Pd2Zn3 in P-3m1 / rMS-RPBEl / ΔEf -0.34 eV atom⁻¹
tetragonal Nb6WZn in #139 / r2SCAN+SOC / average DOS within approximately ±0.2 eV of the Fermi level 1.044 states/eV per atom
cubic Mn3Ni in #221 / optB86b-vdW (remark: doubtful) / C44 201.0 GPa / Poisson's ratio from the Hill-averaged bulk and shear moduli 0.278 / polycrystalline longitudinal sound velocity 7.338 km s⁻¹ / aggregate shear-wave velocity VS 4.069 km s⁻¹ / elastic Debye temperature θD 617.6 K
cubic Mg2GeO4 in #227, -1.5% uniaxial strain along [001] / GGA-PBEsol / lowest optical phonon frequency at Γ (imaginary shown as negative) 198.1 cm⁻¹
orthorhombic K2Na2TiTe4 in #21, +2% biaxial strain in the (100) plane / GLLB-SC / calculated band-gap energy 2.41 eV
monoclinic NbSn2PtTe8 in #10 / LDA (remark: doubtful: it relaxed to a cell whose proportions differ from the given one's by over 8%) / average volume per atom 28.0 Å^3/atom
triclinic YAlIn2F8 in #2 / r²SCAN / D_calc 4.372 g/cc / mean nearest-neighbour distance 2.001 Å / unit-cell parameter a 5.158 Å / cell parameter along the b axis 5.639 Å / c lattice constant 7.206 Å / average distance from Al to its 6 nearest neighbors 1.816 Å
tetragonal GaRh3 in #139 / GGA-PBEsol / ρλ figure of merit for basal-plane transport 17.57 10⁻¹⁶ Ω m² / ρλ along the c-axis 19.90 10⁻¹⁶ Ω m²
hexagonal NbIrGe in #187 / GGA-PBEsol / calculated band-gap energy 0.00 eV
AgTeF6 in Fm-3m / MS-B86bl / ΔEf -1.62 eV atom⁻¹
tetragonal LiMgLaPd2 in #119, +1.6% uniaxial strain along [100] / HSE / lowest optical phonon frequency at Γ (imaginary shown as negative) 78.47 cm⁻¹
rhombohedral Ag2ZnIn in #160 / PET-MAD-S 1.6 (machine-learned potential) / average volume per atom 19.4 Å^3/atom
Ag2CO3 in P21/m, +1.5% biaxial strain in the (010) plane, other dimensions held / PET-OMat-S+D3(BJ) (machine-learned potential) (remark: without LO-TO splitting) / highest Γ-point phonon frequency 1469 cm⁻¹
MgCd3HgSe5 in R3m / GGA-PBEsol (remark: without LO-TO splitting) / highest Γ-point phonon frequency 292 cm⁻¹
rhombohedral SrAuNiZn in #160 / r²SCAN / ΔEf -0.31 eV atom⁻¹
monoclinic ZnB2O4 in #15 / PBEsol+SOC / harmonic average of the effective mass of holes over crystal directions 1.942 m_e